Calculations on ordered ZnGe₀.₅Si₀.₅N₂ [No. 7] with revPBE+D3(BJ) (remark: doubtful: it includes the strain energy of another functional's geometry) yield a heat of formation of -0.57 eV per atom. Calculations on As2 Ba1 Mn1 Nb1 [No. 119] with PBEsol yield a heat of formation of -0.65 eV per atom. With LDA, we obtain for Cr1 S8 Sn2 W1 [No. 25] (remark: doubtful: the cells may differ in a second way, such as a distortion that only some of them made, so their differences needn't come from the stated change) a heat of formation of -0.55 eV per atom. With PET-MAD-S 1.6 (machine-learned potential), we obtain for ordered Ta₁.₅Nb₁.₅Ga [No. 25] a heat of formation of -0.21 eV per atom. With PBEsol, we obtain for CrFeGe [P-62m] a heat of formation of 0.01 eV per atom. With SevenNet-0 (machine-learned potential), we obtain for Nb1 Ru1 [No. 187] a heat of formation of -0.05 eV per atom. Calculations on ordered SrZr₀.₅Ti₀.₅O₃ [No. 53] with SevenNet-l3i5 (machine-learned potential) yield a heat of formation of -3.17 eV per atom. With PW91, we obtain for In1 Li1 Te2 [No. 156] a heat of formation of -0.58 eV per atom. With PBEsol, we obtain for Pb3 Ru4 Si1 [No. 146] (remark: doubtful: it includes the strain energy of another functional's geometry) a heat of formation of 0.31 eV per atom. With r2SCAN, we obtain for Fe2 Th1 [No. 227] (ferromagnetic) (remark: doubtful: it includes the strain energy of another functional's geometry) a heat of formation of 0.16 eV per atom. Calculations on Co5C8 [F-43m] with PBEsol yield a heat of formation of 1.19 eV per atom. Calculations on Ce1 Co1 Si1 [No. 129] with MACE-MPA-0 (machine-learned potential) yield a heat of formation of -0.67 eV per atom. Calculations on Al2 Ga1 Lu1 O6 [No. 146] with RPBE (remark: doubtful: it includes the strain energy of another functional's geometry) yield a heat of formation of -2.61 eV per atom. With PBEsol, we obtain for an atomically thin sheet of Re1 Te4 W1 a heat of formation of 0.04 eV per atom. With LDA, we obtain for HfWV2O8 [Cmmm] (spins ferromagnetic) (remark: doubtful: it includes the strain energy of another functional's geometry) a heat of formation of -2.85 eV per atom. Calculations on tetragonal TlInSe2 [I4/mcm] with r2SCAN yield a heat of formation of -0.67 eV per atom. With vdW-DF-cx, we obtain for Ge1 O4 Ti1 [No. 30] (remark: doubtful: it includes the strain energy of another functional's geometry) a heat of formation of -2.51 eV per atom. Calculations on Co2 Mn1 Pd1 [No. 99] with PET-OMat-S (machine-learned potential) yield a heat of formation of 0.02 eV per atom. With r2SCAN+D3(BJ)-ATM, we obtain for In5ScN6 [P31m] a heat of formation of -0.43 eV per atom. With PBE, we obtain for CsCl-type TiZn a heat of formation of -0.19 eV per atom. With PBEsol, we obtain for Bi1 Hf2 Na1 O6 [No. 146] a heat of formation of -2.69 eV per atom. With LDA, we obtain for Hf5CN4 [I4/m] a heat of formation of -2.19 eV per atom. Calculations on InGaSe2 [P63mc] with SevenNet-l3i5+D3(BJ) (machine-learned potential) yield a heat of formation of -0.49 eV per atom. Calculations on Co3 Pd3 Sn2 [No. 160] with RPBE (remark: doubtful: it includes the strain energy of another functional's geometry) yield a heat of formation of 0.05 eV per atom.